DFT results

At the rev-vdW-DF2 level, the reaction Ru(C2H5)Cp(CO)2* → RuCp(CO)2* + C2H5* on Ru(0001) precovered with 3.1 C2H5 per nm² (slab area 1.59 × 10⁻¹⁴ cm² per cell) (remark: this method missed its lab check on clean surfaces' barriers; the barrier may be too high, as the path starts above the reactants' lowest state) shows an energy barrier for the surface reaction from the adsorbed initial state of 0.89 eV, a transition-state energy referenced to the vapour-phase reactant of -1.84 eV and a difference in gas-referenced transition-state energy between the covered and clean surfaces (covered − clean) of 0.53 eV.
At the r2SCAN+rVV10//rev-vdW-DF2 level, the reaction MoH2Cp2* → MoH2(cyclo[CCHCHCHCH])(Cp)* + H* on Mo(110) precovered with 11.4 O per nm² (1.75 nm² cell) (remark: the same calculation in rev-vdW-DF2 missed its lab check on clean surfaces' barriers; the layer has a lower arrangement that the search missed; the barrier may be far too high, as the path may not begin at the reactant's lowest pose; the layer rearranges into a higher form than its reference, and a lower one may exist) shows an energy barrier for the surface reaction from the adsorbed initial state of 1.55 eV and a transition-state energy referenced to the vapour-phase reactant of -0.84 eV.